orthorhombic CaBi2O5 in Cmcm, n-type conduction by HSE06 + spin-orbit coupling => Seebeck coefficient at 600 K (doping 1e+18 per cm³) -3 μV/K, Seebeck coefficient at 600 K (doping 1e+19 per cm³) -3 μV/K, Seebeck coefficient at 600 K (doping 1e+20 per cm³) -3 μV/K
tetragonal CZTSe in I-42m, p-type carriers by HSE06 + spin-orbit coupling => Seebeck coefficient at 600 K (doping 1e+18 per cm³) 585 μV/K, Seebeck coefficient at 600 K (doping 1e+19 per cm³) 407 μV/K, Seebeck coefficient at 600 K (doping 1e+20 per cm³) 225 μV/K, Seebeck coefficient at 600 K (doping 1e+21 per cm³) 99 μV/K
tetradymite-type Sb2Te2Se in R-3m, holes by r²SCAN + spin-orbit coupling (remark: The undoped crystal's own electrons and holes change the coefficient by 10 μV/K or more up to 10¹⁸ per cm³ at 300 K, up to 10¹⁹ at 600 K and up to 10²⁰ at 900 K, and the second set's often at heavier doping and lower temperature too. Those values hang on the gap, and on giving electrons and holes the same relaxation time. r2SCAN usually makes a gap too narrow. HSE06 gives these bands a gap of 0.03 eV) => Seebeck coefficient at 600 K (doping 1e+18 per cm³) 68 μV/K
orthorhombic Ba5In4Te4S7 in Imm2, p-type carriers by HSE06 + spin-orbit coupling => Seebeck coefficient at 600 K (doping 1e+18 per cm³) 530 μV/K, Seebeck coefficient at 600 K (doping 1e+19 per cm³) 332 μV/K, Seebeck coefficient at 600 K (doping 1e+20 per cm³) 141 μV/K, Seebeck coefficient at 600 K (doping 1e+21 per cm³) 36 μV/K
Sr2CaAsN in Imma, holes by HSE06 + spin-orbit coupling => Seebeck coefficient at 600 K (doping 1e+18 per cm³) 505 μV/K, Seebeck coefficient at 600 K (doping 1e+19 per cm³) 314 μV/K, Seebeck coefficient at 600 K (doping 1e+20 per cm³) 163 μV/K, Seebeck coefficient at 600 K (doping 1e+21 per cm³) 86 μV/K
rhombohedral Tl2Sr(SeO4)2 in R-3m, p-type carriers by HSE06 + spin-orbit coupling => Seebeck coefficient at 600 K (doping 1e+18 per cm³) 840 μV/K, Seebeck coefficient at 600 K (doping 1e+19 per cm³) 641 μV/K, Seebeck coefficient at 600 K (doping 1e+20 per cm³) 443 μV/K, Seebeck coefficient at 600 K (doping 1e+21 per cm³) 246 μV/K
monoclinic BaCaGaF7 in P2/c, p-type carriers by HSE06 + spin-orbit coupling (remark: The holes are so heavy that they may hop rather than move in bands, which the calculation assumes) => Seebeck coefficient at 600 K (doping 1e+18 per cm³) 782 μV/K, Seebeck coefficient at 600 K (doping 1e+19 per cm³) 583 μV/K, Seebeck coefficient at 600 K (doping 1e+20 per cm³) 384 μV/K, Seebeck coefficient at 600 K (doping 1e+21 per cm³) 183 μV/K
21R-silicon carbide, p-type carriers by r²SCAN + spin-orbit coupling => Seebeck coefficient at 600 K (doping 1e+18 per cm³) 695 μV/K
orthorhombic YPtGe2 in Immm, p-type carriers by r²SCAN + spin-orbit coupling (remark: The undoped crystal's own electrons and holes change the coefficient by 10 μV/K or more up to 10²¹ per cm³ at 300 K, up to 10²¹ at 600 K and up to 10²¹ at 900 K, and the second set's often at heavier doping and lower temperature too. Those values hang on the overlap, and on giving electrons and holes the same relaxation time. HSE06 gives these bands no gap) => Seebeck coefficient at 600 K (doping 1e+21 per cm³) 7 μV/K
monoclinic Lu2Zr2O7 in C2/m, p-type carriers by HSE06 + spin-orbit coupling => Seebeck coefficient at 600 K (doping 1e+18 per cm³) 798 μV/K, Seebeck coefficient at 600 K (doping 1e+19 per cm³) 599 μV/K, Seebeck coefficient at 600 K (doping 1e+20 per cm³) 402 μV/K, Seebeck coefficient at 600 K (doping 1e+21 per cm³) 213 μV/K
TlScMo2O8 in P-3m1, holes by HSE06 + spin-orbit coupling => Seebeck coefficient at 600 K (doping 1e+18 per cm³) 744 μV/K, Seebeck coefficient at 600 K (doping 1e+19 per cm³) 545 μV/K, Seebeck coefficient at 600 K (doping 1e+20 per cm³) 348 μV/K, Seebeck coefficient at 600 K (doping 1e+21 per cm³) 157 μV/K
trigonal Sn2As2Te5 in P-3m1, p-type carriers by r²SCAN + spin-orbit coupling (remark: The undoped crystal's own electrons and holes change the coefficient by 10 μV/K or more up to 10¹⁹ per cm³ at 300 K, up to 10²⁰ at 600 K and up to 10²⁰ at 900 K, and the second set's often at heavier doping and lower temperature too. Those values hang on the gap, and on giving electrons and holes the same relaxation time. r2SCAN usually makes a gap too narrow) => Seebeck coefficient at 600 K (doping 1e+21 per cm³) 67 μV/K
rhombohedral KZn2(BO3)Br2 in R32, p-type carriers by HSE06 + spin-orbit coupling => Seebeck coefficient at 600 K (doping 1e+18 per cm³) 725 μV/K, Seebeck coefficient at 600 K (doping 1e+19 per cm³) 527 μV/K, Seebeck coefficient at 600 K (doping 1e+20 per cm³) 332 μV/K, Seebeck coefficient at 600 K (doping 1e+21 per cm³) 161 μV/K
monoclinic AgAuTeSe3 in P2_1/m, p-type carriers by r²SCAN + spin-orbit coupling (remark: The undoped crystal's own electrons and holes change the coefficient by 10 μV/K or more up to 10¹⁹ per cm³ at 300 K, up to 10²⁰ at 600 K and up to 10²⁰ at 900 K, and the second set's often at heavier doping and lower temperature too. Those values hang on the overlap, and on giving electrons and holes the same relaxation time. r2SCAN can close a real gap. HSE06 gives these bands a gap of 0.28 eV) => Seebeck coefficient at 600 K (doping 1e+18 per cm³) 13 μV/K
hexagonal cadmium(II) oxide in P6_3mc, p-type carriers by HSE06 + spin-orbit coupling => Seebeck coefficient at 600 K (doping 1e+18 per cm³) 732 μV/K, Seebeck coefficient at 600 K (doping 1e+19 per cm³) 534 μV/K, Seebeck coefficient at 600 K (doping 1e+20 per cm³) 338 μV/K, Seebeck coefficient at 600 K (doping 1e+21 per cm³) 159 μV/K
trigonal GST-225, n-type conduction by HSE06 + spin-orbit coupling => Seebeck coefficient at 600 K (doping 1e+18 per cm³) -90 μV/K, Seebeck coefficient at 600 K (doping 1e+20 per cm³) -156 μV/K, Seebeck coefficient at 600 K (doping 1e+21 per cm³) -108 μV/K